First-principles data

We ran ωB97X-D3(BJ) on the gas-phase ligand exchange CuI + Al(CH3)3 → Cu(CH3) + Al(CH3)2I and found that its r(Cu–I) of the reacting bond in the first reactant is 2.37 Å, its Cu-I Mayer BO (reacting bond, reactant 1) is 1.04, its Hirshfeld charge of Cu in the first reactant is 0.36 e, its r(Al-C) for the reacting bond of reactant 2 is 1.96 Å, its Mayer bond order of the reacting Al-C bond in the second reactant is 1.05 and its Hirshfeld partial charge on the Al atom of the second reactant is 0.59 e.
We ran ωB97X-D3(BJ) on the reactant complex of the gas-phase abstraction CuI + H → Cu + HI (doublet spin state) and found that its Cu–I distance (bond broken in the reaction) is 2.39 Å, its copper-iodine bond order from Mayer analysis for the bond that the reaction breaks is 1.08, its r_H–I (bond formed during the reaction) is 3.57 Å and its H-I Mayer bond order (bond formed by the reaction) is 0.07.
We ran ωB97X-D3(BJ) on the gas-phase ligand-exchange reaction CuI + AlH$_3$ → CuH + AlH$_2$I and found that its r(Cu–I) of the reacting bond in the first reactant is 2.37 Å, its Cu-I Mayer BO (reacting bond, reactant 1) is 1.04, its Hirshfeld charge of Cu in the first reactant is 0.36 e, its r(Al-H) for the reacting bond of reactant 2 is 1.59 Å, its Mayer bond order of the reacting Al-H bond in the second reactant is 0.95 and its Hirshfeld partial charge on the Al atom of the second reactant is 0.49 e.
When the gas-phase protolysis CuCl + HI → CuI + HCl is calculated with ωB97X-D3(BJ), the newly formed Cu–I bond distance in product 1 is 2.37 Å, the Cu-I Mayer BO (bond formed, product 1) is 1.04, the Hirshfeld stockholder charge on the first product's copper atom is 0.36 e, the H-Cl distance (new bond, second product) is 1.28 Å and the Mayer bond order (MBO) of the newly formed H–Cl bond in the second product is 0.99.
We ran ωB97X-D3(BJ) on gaseous CuI⁺ (doublet, cation of: copper monoiodide) and found that its d(Cu–I) is 2.437 Å.
When the gas-phase protolysis CuI + CH3OH → Cu(CH3O) + HI is calculated with ωB97X-D3(BJ), the r(Cu–I) of the reacting bond in the first reactant is 2.37 Å, the Cu-I Mayer BO (reacting bond, reactant 1) is 1.04, the Hirshfeld charge of Cu in the first reactant is 0.36 e, the r(H-O) for the reacting bond of reactant 2 is 0.96 Å and the Mayer bond order of the reacting H-O bond in the second reactant is 0.98.
We ran ωB97X-D3(BJ) on gaseous CuI⁻ (doublet, anion of: copper monoiodide) and found that its d(Cu–I) is 2.516 Å.
When an intermediate of the gas-phase ligand exchange CuI + AlH3 → CuH + AlH2I (singlet, with both the old and the new bonds) is calculated with ωB97X-D3(BJ), the Cu–I distance (bond broken in the reaction) is 2.47 Å, the copper-iodine bond order from Mayer analysis for the bond that the reaction breaks is 0.69, the Al–H distance (bond broken in the reaction) is 1.80 Å, the aluminum-hydrogen bond order from Mayer analysis for the bond that the reaction breaks is 0.48, the r_Cu–H (bond formed during the reaction) is 1.61 Å and the Cu-H Mayer bond order (bond formed by the reaction) is 0.49.
We ran ωB97X-D3(BJ) on the transition state of the gas-phase abstraction CuI + CH3 → Cu + CH3I (reaction path with 2S+1 = 2) and found that its r_Cu–I (breaking bond) is 2.46 Å, its Mayer bond order (MBO) of the Cu–I bond being broken is 0.78, its r_C–I (forming bond) is 2.47 Å and its Mayer bond order (MBO) of the C–I bond being formed is 0.49.